compound  system  functional  remark  Fermi level above the 4H-SiC VBM at which charge states +1 and 0 have equal formation energy [eV]
an O vacancy with added NH near the interface of SiO2 on the polar faces of 4H-SiC  0.7 Å into the amorphous SiO2 from interface 2, the C face, (000-1), of 4H-SiC against SiO2  r²SCAN  one site in one model; the same calculation in HSE06 missed its lab check  0.06